At the DFT (r2SCAN) level, a Si dangling bond back-bonded to three O atoms near the interface of SiO2 on the polar (0001) and (000-1) faces of 4H-SiC (4.6 Å from interface 1 on the amorphous SiO2 side, Si-face (0001) 4H-SiC/SiO2 interface) (remark: one site in one model; the same calculation in HSE06 missed its lab check) shows a disproportionation energy U_eff for 2 D^q → D^(q+1) + D^(q−1), q = 0 of 1.22 eV.
According to rev-vdW-DF2//r2SCAN+rVV10, CHF3 adsorbed on dried amorphous SiO2, with strained, exposed Si and 1.4 free OH per nm² (coverage 0.69 per nm², intact) (remark: the same calculation in r2SCAN+rVV10 missed its lab check; one small patch, and a learned potential made the glass; the surface is metastable, as it has a lower form) has an adsorption energy E_ads (negative = exothermic) of -0.37 eV.
According to CCSD(T)//ωB97X-D3(BJ), the gas-phase dissociation GeH3(SH) → GeH2(SH) + H (remark: not checked against measurements) has a BDE at 0 K of 3.48 eV.
According to r2SCAN+rVV10 + spin-orbit coupling, W vacancy in freestanding monolayer 2H-WTe2 (remark: such values missed their lab check) has a transition level ε(0/+) measured from the VBM of -0.16 eV, a transition level ε(0/+) measured down from the CBM of 1.02 eV, a Fermi-level position of the +1/0 charge-state transition, with the vacuum level as zero of -4.75 eV, a transition level ε(-/0) measured from the VBM of 0.46 eV, a transition level ε(-/0) measured down from the CBM of 0.40 eV and a Fermi-level position of the 0/-1 charge-state transition, with the vacuum level as zero of -4.13 eV.
According to CCSD(T)//ωB97X-D3(BJ), the gas-phase oxidative addition CoCp(CO) + NH3 → CoH(NH2)Cp(CO) (remark: the same calculation in ωB97M-V missed its lab check on activation energies; its basis overbinds saddles with such heavy atoms, so the barrier is probably too low) has a ΔH‡ (298 K, singlet path, vs. separated reactants) of 37.5 kJ mol⁻¹.
According to a collision-limit estimate on CCSD(T)//PBE0-D3(BJ), the gas-phase reaction Zn(dmap)2 → Zn(dmap) + dmap (dmap: 1-dimethylamino-2-propoxo) (remark: not checked against measurements) has an upper limit of log10 k∞ (k∞ in s⁻¹) at 200 °C of -27.9, an upper limit of log10 k∞ (k∞ in s⁻¹) at 300 °C of -19.2 and an upper limit of log10 k∞ (k∞ in s⁻¹) at 400 °C of -13.1.
According to scalar-relativistic LDA, the isolated neutral Cr–Ru diatomic system (lowest state found, referenced to the free atoms) (remark: not checked against measurements) has a two-body interaction energy at 0.25 Å separation of 10737.4 eV, a two-body interaction energy at 0.3 Å separation of 7013.1 eV, a two-body interaction energy at 0.35 Å separation of 4685.3 eV, a two-body interaction energy at 0.4 Å separation of 3265.5 eV, a two-body interaction energy at 0.45 Å separation of 2339.6 eV and a two-body interaction energy at 0.5 Å separation of 1714.7 eV.
According to PBEsol ΔSCF on r2SCAN geometries, As on O's site in beta-Ga2O3 [C2/m] (charge +1, on the O site with 3 Ga at 1.84 to 1.94 Å, atom: O with 1 As at 1.94 Å and 3 Ga at 1.97 to 2.23 Å, 1.9 Å from the defect) (remark: such values missed their lab check) has an O 1s binding energy shift with respect to the corresponding site in the pristine bulk of 1.64 eV and an O 1s binding energy minus its site-averaged value in the defect-free lattice of 1.75 eV.
According to HSE06-D3(BJ)//r2SCAN+rVV10, the reaction H(g) + Cl* → HCl(g) (abstraction by a radical) at a surface Ge atom on Cl-covered Ge(001)-2×1 (A = 2.56 nm² per surface cell) (remark: not checked against measurements) has an adsorption energy before reaction (negative if bound) of -0.02 eV, a reaction energy after desorption of the gaseous product, relative to the separated reactants of -0.86 eV, a reaction energy from separated reactants to adsorbed products, before desorption of -1.14 eV and a desorption energy E_des (gaseous product) of 0.28 eV.
At the r2SCAN+rVV10 level, tricarbonyl(trimethylenemethane)ruthenium adsorbed on a full inhibitor layer of ethanol (bound by EtOH → C2H5O* + ½ H2; 4.2 per nm²) on bare Pt(111) slab (A = 1.67 nm² per cell) (remark: the reference layer relaxed to a lower form) shows a closest approach of the molecule's O to any inhibitor H atom of 2.16 Å, a height of the precursor Ru atom above the topmost heavy atom of the undisturbed layer of 3.2 Å and a net Bader charge of the adsorbed molecule of -0.01 e.
According to optB88-vdW on rev-vdW-DF2 geometries, an ordered monolayer of the thiol C7H8S (R-SH → RS* + ½ H2, R = benzyl) on unmodified ruthenium (0001) (molecular coverage 3.17 nm⁻², 1 per periodic cell) (remark: not checked against measurements; noisy by about 0.05 eV) has a substrate workfunction (WF) before SAM deposition of 5.32 eV.
At the r2SCAN+rVV10 on rev-vdW-DF2 geometries level, an ordered monolayer of the thiol C6H5F9S (R-SH → RS* + ½ H2, R = 1H,1H,2H,2H-perfluorohexyl) on unmodified copper (111) (molecular coverage 2.6 nm⁻², 1 per periodic cell) (remark: not checked against measurements; without the metal adatoms that real thiolates bind) shows an energy of reaction per attached molecule starting from the unfunctionalised substrate and the gas (negative if downhill) of -1.72 eV.
According to RPBE on rescaled r2SCAN geometries, C trapped at a vacancy of N in ZrN [Fm-3m] (C next to 6 Zr, including the vacancy's formation, C taken from CH4 with release of H2, removed N referred to the pure element) (remark: not checked against measurements) has an E_sol (no ZPE) of 2.37 eV and an E_sol incl. r2SCAN ZPE of 1.83 eV.
According to harmonic transition-state theory on rev-vdW-DF2, *RhO(CH2CHCH2) → *Rh(CH2CHCH2) + *O over Rh(111) (remark: this method missed its lab check on barriers) has a 200 °C forward rate constant, log10(k/s⁻¹) of 11.1, a 300 °C forward rate constant, log10(k/s⁻¹) of 11.4, a 400 °C forward rate constant, log10(k/s⁻¹) of 11.6 and a log₁₀(k_−1/s⁻¹), reverse step, per site with θ = 1 for each reacting adsorbate, T = 300 °C of 10.9.
According to DFT (r2SCAN), a Zn atom (bonded to 4 O; 2.89 Å from the defect) at interstitial H (charge +1; as a hydroxyl; nearest metals Ga at 2.5 Å, Ga at 2.6 Å, In at 2.6 Å, In at 2.7 Å and In at 2.7 Å) in InGaZnO4 quenched into the amorphous state at 3 K ps⁻¹ (remark: not checked against measurements; a learned potential made the glass; without the cell's charged background, about 0.2 eV higher per unit of positive charge; with the core hole its sign may differ) has an initial-state chemical shift of the Zn 1s binding energy from its mean in the defect-free film of -0.25 eV and an initial-state Zn 1s core-level binding energy shift relative to the same atom in the defect-free structure of 0.12 eV.
At the harmonic transition-state theory on r2SCAN+rVV10//rev-vdW-DF2 level, the step in which adsorbed AlH(CH3)2Cl and adsorbed Rh(CO)2 react to give adsorbed Rh(CH3)(CO)2 and adsorbed AlH(CH3)Cl on Al/Rh-terminated RhAl(110) (remark: the same calculation in rev-vdW-DF2 missed its lab check on barriers; the barrier may be far too high, as the path may not begin at the reactant's lowest pose) shows a log₁₀(k_−1/s⁻¹), reverse step, per site with θ = 1 for each reacting adsorbate, T = 300 °C of 3.0.